Simulation summary

crystal, symmetry, case, measured, functional, remark, result
ordered CdSe0.5Te0.5 (11-20) surface, "P3m1, trigonal", d_slab = 8.8 Å, -, PBEsol, -, calculated energy band gap 1.60 eV
ordered WS0.5Se1.5, "P2/m, monoclinic", "2D sheet, 1 ML", -, revPBE, doubtful, VBM depth below vacuum 5.18 eV
AgGaSeS, P-4, -, -, PBEsol, -, a-axis lattice constant 5.781 angstrom; unit cell dimension c 10.79 angstrom
c-BP (110) surface, -, d_slab = 4.8 Å, -, LDA (VWN), doubtful: it includes the strain energy of another functional's geometry, E_surf 2.42 J m-2
ordered Cs0.25K0.75, "Fm-3m, cubic", -, -, PBEsol, -, density of states N(E) averaged over approximately E_F ± 0.4 eV 0.869 states/eV per atom; alloy formation energy referenced to the Im-3m phases of cesium and potassium 6.930 meV atom⁻¹
K2SeBr3Cl3, "R-3m, rhombohedral", -, -, r²SCAN+rVV10, doubtful: it includes the strain energy of another functional's geometry, formation energy per atom -1.27 eV atom⁻¹
MoSSe, "Imm2, orthorhombic", "2D sheet, N = 2 layers", -, vdW-DF2, -, EA 4.28 eV
orthorhombic tridymite (SiO2), "C222_1, orthorhombic", "(110) surface plane, d_slab = 4.3 Å", SiO2 (phase not stated): electron affinity = 0.9 eV, PBE, -, EA 2.91 eV
cubic perovskite BaMoO3, Pm-3m, "neutral Mo vacancy, 35-atom cell", -, PBEsol, -, density of states N(E) averaged over approximately E_F ± 0.4 eV 0.337 states/eV per atom
MgCdPI, P3m1, under -1% of biaxial strain in the (0001) plane (on the ordered crystal's own axes), -, RPBE, -, calculated HOMO-LUMO gap 0.524 eV
HfZr2N3, "P-6m2, hexagonal", "substitutional tungsten impurity at the hafnium site, 25% W substitution", -, PBEsol, -, "a-axis lattice constant 3.124 angstrom; unit cell dimension c 16.32 angstrom; doped-site bond distance d_avg, averaged over the 6 nearest neighbours 2.196 angstrom; volume change per atom -1.277 %"
WNb2, P-3m1, "neutral W-on-Nb antisite, under +1% of biaxial strain in the (0001) plane ({111} on the underlying cubic axes), 27-atom cell", -, PBE, -, average outward movement of the atoms coordinating the defect site -0.021 angstrom; max. displacement of host atoms 0.029 angstrom
Cu3Sn, P63/mmc, -, -, BLYP, -, density of states N(E) averaged over approximately E_F ± 0.2 eV 0.282 states/eV per atom
Mo2ReS6, "Cm, monoclinic", -, -, PBE+D3(BJ), -, cell volume per atom 17.0 Å^3/atom
ordered ZnSi0.5Ge0.5As2, "I-4, tetragonal", "neutral antisite silicon on the germanium sublattice, cell size N_atoms = 40", -, PBE+D3, -, calculated maximum bandgap in the neighbourhood of the Fermi energy 0.726 eV; calculated HOMO-LUMO gap 0.726 eV
SnC (10-10) surface, "P6_3mc, hexagonal", "d_slab = 9.2 Å, hydrogen termination", -, vdW-DF-C09, -, VBM depth below vacuum 4.52 eV